reaction CuH* + H* → Cu* + H2* on Al/Cu-terminated η2-CuAl(001) (axes b < c < a)
functional: rev-vdW-DF2
remark: the saddle is only one stage's, and another may be higher; DFT didn't follow the whole path
d(Cu–H) at the transition state for the bond being cleaved: 1.60 Å
forming H–H bond length in the transition state: 1.01 Å
magnitude of the TS imaginary frequency with the slab atoms held fixed: 656 cm-1
total net Bader charge of the adsorbed species in the TS geometry: -0.90 e
ZPE difference between transition state and initial state: -0.05 eV